Calculated properties

formula	system	functional	result
the reactant complex of the gas-phase protolysis Ni(tmeda)Cl2 + H2O2 → Ni(tmeda)(OOH)Cl + HCl	triplet; tmeda: tetramethylethylenediamine	ωB97X-D3(BJ)	ΔS(298 K, 1 bar) relative to separated reactants -173.1 J/(mol K); Hirshfeld charge of the first reactant fragment -0.02 e; Nα − Nβ on the first reactant fragment 1.96
product complex of the gas-phase protolysis Ni(CH2CHCH2)Cp + CH3C(O)OH → Ni(CH3C(O)O)Cp + CH3CHCH2	singlet	ωB97X-D3(BJ)	ΔS(298 K, 1 bar) relative to separated reactants -168.9 J/(mol K); Hirshfeld charge of the first reactant fragment 0.33 e
the product complex of the gas-phase silylation ZrF4 + Si2Cl6 → Zr(SiCl3)F3 + SiCl3F	singlet	ωB97X-D3(BJ)	ΔS(298 K, 1 bar) relative to separated reactants -147.2 J/(mol K); internuclear distance R(Zr–Cl) of the additional bond between the two reactant fragments 2.69 angstrom; Mayer bond order of the additional Zr–Cl bond between the two reactants 0.42; Hirshfeld charge of the first reactant fragment -0.19 e
reactant complex of the gas-phase ligand exchange Cu(iPr-amd) + SiH2I2 → CuI + SiH2IN(C(CH3)(NCH(CH3)2))(CH(CH3)2)	singlet; iPr-amd: N,N'-diisopropylacetamidinate	ωB97X-D3(BJ)	ΔS(298 K, 1 bar) relative to separated reactants -183.0 J/(mol K); internuclear distance R(Cu–Si) of the additional bond between the two reactant fragments 2.27 angstrom; Mayer bond order of the additional Cu–Si bond between the two reactants 0.61; internuclear distance R(Cu–H) of the additional bond between the two reactant fragments 1.54 angstrom; Mayer bond order of the additional Cu–H bond between the two reactants 0.44; Hirshfeld charge of the first reactant fragment 0.03 e
an intermediate of the gas-phase protolysis RhF6 + CH3SH → Rh(CH3S)F5 + HF	quartet, whose only reacting bonds are the old Rh-F and the new H-F	ωB97X-D3(BJ)	ΔS(298 K, 1 bar) relative to separated reactants -118.5 J/(mol K); internuclear distance R(F–H) of the additional bond between the two reactant fragments 1.43 angstrom; Mayer bond order of the additional F–H bond between the two reactants 0.22; d(F–S) of the shorter extra bond linking the two reactants 2.29 angstrom; MBO(F–S) for the shorter additional inter-reactant bond 0.25; F–S bond length for the longer additional bond between the two reactants 2.42 angstrom
reactant complex (RC) of the protolysis Sn(OH)Cl3(g) + H2O(g) → Sn(OH)2Cl2(g) + HCl(g)	singlet	ωB97X-D3(BJ)	ΔS(298 K, 1 bar) relative to separated reactants -148.3 J/(mol K); Hirshfeld charge of the first reactant fragment -0.18 e
intermediate of the gas-phase reaction CoCp(CO)2 + Si(OH)(OSiH3)3 → Co(OH)(CO)2 + Si(OSiH3)3(cyclo[CHCHCHCHCH])	singlet, with both the old and the new bonds, off the path; second reactant: a molecular model of a lone silanol; surface modeled: silica	ωB97X-D3(BJ)	ΔS(298 K, 1 bar) relative to separated reactants -256.6 J/(mol K); Hirshfeld charge of the first reactant fragment 0.39 e
intermediate of the gas-phase oxidative addition Ru(acac)2(CO) + HI → RuH(acac)2I(CO)	singlet, with both the old and the new bonds; acac: acetylacetonate	ωB97X-D3(BJ)	ΔS(298 K, 1 bar) relative to separated reactants -143.4 J/(mol K); Hirshfeld charge of the first reactant fragment 0.02 e
the reactant complex of the gas-phase ligand exchange Cu(hfac)(vtms) + BH3 → CuH(vtms) + BH2OC(CF3)(CHC(CF3)(O))	singlet; hfac: hexafluoroacetylacetonate, vtms: vinyltrimethylsilane, SiC5H12	ωB97X-D3(BJ)	ΔS(298 K, 1 bar) relative to separated reactants -155.2 J/(mol K); internuclear distance R(C–B) of the additional bond between the two reactant fragments 1.75 angstrom; Mayer bond order of the additional C–B bond between the two reactants 0.65; Hirshfeld charge of the first reactant fragment 0.37 e
prereaction complex for the ligand exchange Al(C2H5)3(g) + SiCl(CH3)3(g) → Al(C2H5)2Cl(g) + Si(CH2CH3)(CH3)3(g)	singlet	ωB97X-D3(BJ)	ΔS(298 K, 1 bar) relative to separated reactants -174.5 J/(mol K); Hirshfeld charge of the first reactant fragment -0.26 e
reactant complex of the gas-phase abstraction Cu(Me-amd) + OH → Cu(CH3NC(CH3)NCH2) + H2O	doublet; Me-amd: N,N'-dimethylacetamidinate	ωB97X-D3(BJ)	ΔS(298 K, 1 bar) relative to separated reactants -131.3 J/(mol K); internuclear distance R(Cu–O) of the additional bond between the two reactant fragments 1.78 angstrom; Mayer bond order of the additional Cu–O bond between the two reactants 1.07; Hirshfeld charge of the first reactant fragment 0.36 e; Nα − Nβ on the first reactant fragment 0.83
the reactant complex of the gas-phase ligand exchange TaHI4 + AlH3 → TaH2I3 + AlH2I	singlet	ωB97X-D3(BJ)	ΔS(298 K, 1 bar) relative to separated reactants -160.2 J/(mol K); internuclear distance R(Ta–Al) of the additional bond between the two reactant fragments 2.84 angstrom; Mayer bond order of the additional Ta–Al bond between the two reactants 0.40; internuclear distance R(H–Al) of the additional bond between the two reactant fragments 1.72 angstrom; Mayer bond order of the additional H–Al bond between the two reactants 0.40; Hirshfeld charge of the first reactant fragment 0.05 e
reactant-complex minimum on the gas-phase potential energy surface for WCl5 + cyclo[OSiH2OSiH2OSiH2OSiH2] → W(OSiH2OSiH2OSiH2OSiH2Cl)Cl4	doublet; second reactant: a molecular model of a siloxane ring of four Si; surface modeled: silica	ωB97X-D3(BJ)	ΔS(298 K, 1 bar) relative to separated reactants -192.8 J/(mol K); Hirshfeld charge of the first reactant fragment -0.05 e; Nα − Nβ on the first reactant fragment 0.98
the product complex of the gas-phase ligand exchange Ta((CH3)3CN)(N(CH3)2)3 + Al(CH3)2Cl → Ta((CH3)3CN)(N(CH3)2)2Cl + Al(N(CH3)2)(CH3)2	singlet	ωB97X-D3(BJ)	ΔS(298 K, 1 bar) relative to separated reactants -236.5 J/(mol K); internuclear distance R(N–Al) of the additional bond between the two reactant fragments 1.95 angstrom; Mayer bond order of the additional N–Al bond between the two reactants 0.58; Hirshfeld charge of the first reactant fragment 0.26 e
the product complex of the gas-phase protolysis Rh(cod)Cp + PH3 → Rh(PH2)(cod) + CpH	singlet; cod: 1,5-cyclooctadiene	ωB97X-D3(BJ)	ΔS(298 K, 1 bar) relative to separated reactants -175.9 J/(mol K); Hirshfeld charge of the first reactant fragment 0.20 e
reactant complex of the gas-phase protolysis SiF(CH3)2(N(CH3)2) + HF → SiF2(CH3)(N(CH3)2) + CH4	singlet	ωB97X-D3(BJ)	ΔS(298 K, 1 bar) relative to separated reactants -133.9 J/(mol K); internuclear distance R(N–H) of the additional bond between the two reactant fragments 1.63 angstrom; Mayer bond order of the additional N–H bond between the two reactants 0.15; Hirshfeld charge of the first reactant fragment 0.16 e
the reactant complex of the gas-phase protolysis W(OH)3Cl3 + H2O → W(OH)4Cl2 + HCl	singlet	ωB97X-D3(BJ)	ΔS(298 K, 1 bar) relative to separated reactants -137.3 J/(mol K); internuclear distance R(H–O) of the additional bond between the two reactant fragments 1.52 angstrom; Mayer bond order of the additional H–O bond between the two reactants 0.23; Hirshfeld charge of the first reactant fragment -0.13 e
product complex of the gas-phase protolysis W((CH3)3CN)2(N(CH3)2)2 + HCOOH → W((CH3)3CN)2(N(CH3)2)(HCOO) + HN(CH3)2	singlet	ωB97X-D3(BJ)	ΔS(298 K, 1 bar) relative to separated reactants -198.5 J/(mol K); Hirshfeld charge of the first reactant fragment 0.17 e